Computed values

1. strontium yttrium selenide SrY2Se4 (P2/m): r2SCAN+rVV10 me* 0.45 m_e
2. Mn4 S1 Se3 (R-3m): r2SCAN+rVV10 me* 1.47 m_e
3. MgSc2Te2Br4 (C2/m): r2SCAN+rVV10 me* 0.78 m_e
4. cadmium nickel oxide CdNiO2 (R-3m): r2SCAN+U me* 0.23 m_e
5. Ac2 O2 Te1 (P-3m1): r2SCAN+rVV10 me* 0.43 m_e
6. S2 Se2 Tl2 Zn1 (C2): r2SCAN me* 0.11 m_e
7. N3 Na1 Si2 (Cmc21): r2SCAN me* 0.42 m_e
8. Mg4O3(CN2) (R-3m): r2SCAN me* 1.55 m_e
9. disilicon dinitride oxide (C2/c): r2SCAN me* 0.72 m_e
10. dichromium trisulfide (C2/m): r2SCAN+rVV10 me* 0.48 m_e
11. thallium barium bismuth sulfide TlBa2BiS4 (P2/c): r2SCAN+rVV10 me* 0.45 m_e
12. CsCu2I3 (Cmcm): r2SCAN me* 0.30 m_e
13. barium bismuth magnesium oxide BaBi2MgO6 (R3): r2SCAN me* 1.02 m_e
14. MgGa2N2 (R-3m): r2SCAN me* 0.40 m_e
15. Cd1 O5 Si1 Sn1 (C2/c): r2SCAN me* 0.34 m_e
16. GaOCl (Pca21): r2SCAN me* 0.47 m_e
17. Cl3 In2 S1 (R-3m): r2SCAN+rVV10 me* 0.44 m_e
18. Ruddlesden-Popper Ba2SnO4 (I4/mmm): r2SCAN me* 0.41 m_e
19. Cr1 I1 S1 (P42/mmc): r2SCAN me* 0.30 m_e
20. Rb2RhInH6 (Fm-3m): r2SCAN me* 0.35 m_e
21. chalcopyrite zinc tin arsenide (I-42d): r2SCAN me* 0.03 m_e
22. Mg5GeSb2 (R-3m): r2SCAN+rVV10 me* 0.20 m_e
23. I2 Pb3 S3 Sn1 (P3m1): r2SCAN+rVV10 me* 0.41 m_e
24. Na2VBr2Cl2 (Cmmm): r2SCAN+U+rVV10 me* 3.80 m_e